Simulation summary

Formula  Symmetry  System  Theory  Remark  Result
orthorhombic ZnSnN2  Pna21  temperature: 300, mass of: N, mass: 24.0  Boltzmann equation in r2SCAN, with N's mass set to 24  -  r2SCAN Boltzmann-transport lattice thermal conductivity κ_lat at 300 K, averaged over x, y and z, with the mass of one element artificially changed 38.60 W/mK; maximum directional κL at 300 K from the r2SCAN phonon Boltzmann transport equation with one element's mass modified 39.22 W/mK; r2SCAN BTE phonon thermal conductivity κph in the direction of poorest heat conduction at 300 K, with one element assigned a different mass 38.22 W/mK; κL,max/κL,min at 300 K (r²SCAN, BTE, mass of one element modified) 1.03; κ_lat (avg., isotopically pure, 300 K, r2SCAN-BTE, mass of one element modified) 40.87 W/mK; mean fractional linewidth ⟨Γ/ω⟩ at T = 300 K from the phonon BTE (r2SCAN, one element assigned a different mass) 0.83 %
Li5Zn2Ni3In5O15  Imm2  -  harmonic phonons (r2SCAN, with PBEsol+U's Born charges)  -  softest optical mode frequency at the Γ point (r2SCAN, negative for an unstable mode) 97 cm^-1; highest optical phonon frequency at the Gamma point calculated with r2SCAN without LO/TO splitting 582 cm^-1; lowest phonon frequency at cell-doubling wave vectors from r2SCAN (negative values denote imaginary modes) 62 cm^-1; r2SCAN imaginary soft-mode frequency (most negative value, 0 if none) 0 cm^-1; maximum phonon wavenumber at the r2SCAN level 661 cm^-1; average phonon frequency (r2SCAN) 311 cm^-1
(Se4S2)(Se6)2  No. 2  -  r2SCAN+rVV10  -  aa component of the lattice thermal conductivity tensor at 300 K (BTE with r2SCAN force constants) 1.01 W/mK; κL along b at 300 K (r2SCAN, phonon BTE) 1.03 W/mK; κL,c(300 K) from DFT (r2SCAN) + phonon BTE 0.41 W/mK; phonon mean free path at 50% cumulative lattice thermal conductivity at 300 K (BTE, r2SCAN) 10.8 nm; Tr(κL)/3 of the isotopically pure material at 300 K (BTE, r2SCAN functional) 0.83 W/mK; relative weight of four-phonon processes in the scattering of heat-conducting phonons at 300 K (r2SCAN Boltzmann transport) 7.6 %
Cd2InSbTe2  No. 31  -  DD-r2SCANH with spin-orbit coupling  -  excess of the smallest direct bandgap over the fundamental bandgap at the DD-r2SCANH level 0.00 eV
TlCu2SbS4  No. 21  -  HSE06  -  theoretical direct gap Eg^dir 1.12 eV; theoretical band gap in the presence of spin-orbit coupling 0.82 eV; mass per unit volume 5.46 g/cm³; energy above the lowest-energy combination of other phases 29 meV/atom
Be19CrO20  No. 131  -  PBEsol+U, on the structure from r2SCAN+U  -  electronic dielectric constant 3.42
(011)-oriented Te7Se2 surface  No. 13  -  r2SCAN  -  surface formation energy 0.1 J/m2
Pd3S8  No. 148  -  phonons alone in r2SCAN, at 300 K  -  electron λ_mfp (300 K, r2SCAN, any SOC correction applied) 4.9 nm; intrinsic (phonon-limited) resistivity ρ at 300 K 42.71 μΩ·cm
(101)-oriented AgMn2InSe4 surface  No. 82  -  r2SCAN+rVV10  may be polar  surface formation energy 0.7 J/m2
BaSrCeO4  No. 26  -  r2SCAN  -  V/N 17 Å3/atom
BeS2  No. 113  -  HSE06  -  V/N 21 Å3/atom
AlHO  No. 65  -  r2SCAN  -  shear modulus G 96 GPa; elastic modulus 233 GPa
Sb(BO3)(TeO3)  No. 143  -  r2SCAN+rVV10  -  bulk modulus 69 GPa
BaCu2SiTe4  Cc  temperature: 600, bands: hse06, carriers: holes, doping: 19  AMSET without the carriers' screening of phonons (r2SCAN's bands fitted to HSE06's, with spin-orbit coupling)  -  p-type carrier mobility at 600 K computed with AMSET 24 cm²/(V s); AMSET hole mobility along the second-best axis at 600 K 21 cm²/(V s); POP share of the total hole scattering rate at 600 K (pure crystal) 97 %; hole POP scattering rate at 600 K (undoped crystal) 109.2 per ps; hole drift mobility μ computed using AMSET at a carrier density of 10¹⁹ cm⁻³ and 600 K 20 cm²/(V s); hole conductivity σp from AMSET (10¹⁹ holes/cm³, 600 K) 32 S/cm
Ag2HgSiTe4  No. 7  temperature: 600, bands: hse06, carriers: electrons, doping: 19  AMSET without the carriers' screening of phonons (r2SCAN's bands fitted to HSE06's, with spin-orbit coupling)  -  thermoelectric power from AMSET for 10¹⁹ electrons/cm³ at 600 K -127 μV/K; AMSET power factor at 600 K and optimal electron doping 4.6 μW/(cm K²); (S²σ)_max along the best-performing axis (n-type, T = 600 K, AMSET) 5.0 μW/(cm K²); best-to-worst-axis S²σ ratio at 600 K from AMSET, at the electron concentration that maximizes the best-axis S²σ 1.2; maximum n-type thermoelectric figure of merit at 600 K for an assumed κL 0.23
PaNb3O6  No. 148  temperature: 300, grain: 50  r2SCAN  -  highest principal lattice thermal conductivity (LTC) at 300 K from an r2SCAN phonon BTE calculation 8.96 W/mK; Tr(κL)/3 of the isotopically pure material at 300 K (BTE, r2SCAN functional) 8.18 W/mK; relative weight of four-phonon processes in the scattering of heat-conducting phonons at 300 K (r2SCAN Boltzmann transport) 2.5 %; phonon mean free path at 50% cumulative lattice thermal conductivity at 300 K (BTE, r2SCAN) 98.5 nm; aa component of the lattice thermal conductivity tensor at 300 K (BTE with r2SCAN force constants) 7.78 W/mK; κL along b at 300 K (r2SCAN, phonon BTE) 7.78 W/mK
Cu3Pd2PtO6  Pmna  temperature: 300  r2SCAN  -  relative weight of four-phonon processes in the scattering of heat-conducting phonons at 300 K (r2SCAN Boltzmann transport) 9.5 %; phonon mean free path at 50% cumulative lattice thermal conductivity at 300 K (BTE, r2SCAN) 203.9 nm; lattice thermal conductivity enhancement on isotopic purification at 300 K (r2SCAN) 4.5 %
(0001)-oriented Sc2Ti3Sn3 surface  No. 193  -  r2SCAN  -  electron work function 3.1 eV
(112)-oriented SrMg2Pd2 surface  No. 139  -  r2SCAN  -  surface formation energy 0.8 J/m2
Os2TiAl  No. 123  -  r2SCAN, with independent particles  -  imaginary part of the film's refractive index at 365 nm 3.14; refractive index n of the film at 365 nm 4.11
ZrTaONS2  No. 4  -  r2SCAN with the gap of HSE06, with independent particles  -  largest principal refractive index at 532 nm 3.20
Li2CuAl  F-43m  -  r2SCAN  -  r2SCAN square-wire resistivity ρ (w = 8 nm, T = 300 K) 15.9 μΩ·cm; phonon-limited mass resistivity at 300 K 20.1 μΩ cm g/cm³
Li2Ni2H3  Cmmm  -  r2SCAN  -  heat of formation -0.2 eV/atom
(001)-oriented SrNi2Ge surface  No. 59  NM calculation  r2SCAN  -  electron work function 2.0 eV